Hf5Si4 (P41212); DFT (r2SCAN); density of states at the Fermi level: 0.51 per eV per atom
tetragonal VPd2Cu (I4/mmm); DFT (r2SCAN); volume dependence of the magnetic moment, ∂ln m/∂ln V: 1.79; incompressibility K: 173 GPa
orthorhombic LaAu10Zn2 (Fmmm); DFT (r2SCAN); calculated energy gap including spin-orbit interaction: 0.00 eV
trigonal K3Nb3O6(BO3)2 (P31m); DFT (r2SCAN); potassium electric field gradient (Vzz): 1.89 ×10²¹ V/m²; EFG asymmetry parameter η at the K site: 0.39; magnitude of the K quadrupole coupling constant: 2.76 MHz; maximum potassium nuclear quadrupole resonance (NQR) frequency: 1.42 MHz; niobium electric field gradient (Vzz): -2.64 ×10²¹ V/m²; EFG asymmetry parameter η at the Nb site: 0.00